First-principles data

Si7Ge3Sn4 (P1), neutral Si-site vacancy (site 7 of 7), 28 atoms per supercell, pure elements as reference / mBEEF (remark: doubtful: it includes the strain energy of another functional's geometry) / formation enthalpy: 0.96 eV
MnAu2Al (P4/mmm), Re-on-Mn substitution, on 1 of 8 sublattice sites / optB86b-vdW (remark: not the ground state; doubtful: it includes the strain energy of another functional's geometry) / substitutional energy: 1.43 eV
Pd2B (Pnnm), (010) surface, 12.7 Å film / SG4 / work function: 4.43 eV
ordered Hg0.75Zn0.25S, film, in (010) orientation,, ~8 Å thick, indexed on the ordered crystal's axes / r2SCAN meta-GGA / electron affinity χ: 4.59 eV